## bare Mo(110) versus amorphous Si3N4 with surface densities of 4.3 nm⁻² NH2 and 4.3 nm⁻² NH, initial uptake of MoOF4 after the inhibitor bis(dimethylamino)dimethylsilane (100 Pa; a full layer wherever it stays), at 10 Pa precursor
transition-state theory on rev-vdW-DF2//r2SCAN+rVV10 (no better than guessing on published processes) results
remark: this method missed its lab check on sticking probabilities; first steps on ideal surfaces, not a film's selectivity; one patch of a glass that a learned potential made; the slab has a lower form; this approach missed its lab check on selectivity; uptake on Mo(110) is rough
log10 of the uptake rate on Mo(110) over that on Si3N4 (250 °C): 0.0
log10 of the uptake rate on Mo(110) over that on Si3N4 (400 °C): 0.1
log10 of the uptake rate on Mo(110) over that on Si3N4 (550 °C): 0.2